{"compound": "tetragonal Ag6Cu", "space_group": "I4/mmm, tetragonal", "method": "DFT (r2SCAN)", "Cu–Ag nearest-neighbor distance [angstrom]": 2.68, "NN Ag–Ag separation [angstrom]": 2.89}
{"compound": "triclinic C22H34O4", "space_group": "P-1, triclinic", "method": "r2SCAN+rVV10", "H–O nearest-neighbor distance [angstrom]": 0.98, "C–H nearest-neighbor distance [angstrom]": 1.08, "NN C–C separation [angstrom]": 1.33, "C–O nearest-neighbor distance [angstrom]": 1.43}